{"compound": "BaAs2P", "space_group": "C2/m", "method": "PET-OMAD-S (machine-learned potential)", "remark": "without LO-TO splitting", "highest phonon wavenumber at q = 0 (without LO–TO splitting) [cm⁻¹]": 413}
{"compound": "tetragonal V2Ru3Zn", "space_group": "P4/mmm, tetragonal", "method": "HSE", "remark": "without LO-TO splitting", "highest phonon wavenumber at q = 0 (without LO–TO splitting) [cm⁻¹]": 364}
{"compound": "tetragonal Mn2Fe2Ni", "space_group": "I4mm, tetragonal", "method": "r²SCAN", "remark": "without LO-TO splitting", "highest phonon wavenumber at q = 0 (without LO–TO splitting) [cm⁻¹]": 302}
{"compound": "monoclinic RbKAuSb", "space_group": "P21/m, monoclinic", "method": "GGA-PBEsol", "remark": "without LO-TO splitting", "highest phonon wavenumber at q = 0 (without LO–TO splitting) [cm⁻¹]": 181}
{"compound": "tetragonal Ca2Sn2AsP", "space_group": "P4mm, tetragonal", "method": "GGA-PBEsol", "remark": "without LO-TO splitting", "highest phonon wavenumber at q = 0 (without LO–TO splitting) [cm⁻¹]": 333}
{"compound": "tetragonal CaMg2Cu3", "space_group": "P4/mmm, tetragonal", "method": "PET-OMat-S (machine-learned potential)", "remark": "without LO-TO splitting", "highest phonon wavenumber at q = 0 (without LO–TO splitting) [cm⁻¹]": 261}
{"compound": "YAlC", "space_group": "Cmcm", "method": "GGA-PBEsol", "remark": "without LO-TO splitting", "highest phonon wavenumber at q = 0 (without LO–TO splitting) [cm⁻¹]": 608}
{"compound": "tetragonal V5S4", "space_group": "I4/m, tetragonal", "method": "PET-OMat-S (machine-learned potential)", "remark": "without LO-TO splitting", "highest phonon wavenumber at q = 0 (without LO–TO splitting) [cm⁻¹]": 399}